We ran PBE+D3 on Al₃AsSb₂ in Imm2 and found that its hole conductivity effective mass (directional harmonic mean) is 0.175 m0.
When Br₂Mn in C2/m (+1.6% biaxial strain in the (001) plane, other dimensions held) is calculated with LDA (remark: doubtful), the hole conductivity effective mass (directional harmonic mean) is 1.492 m0.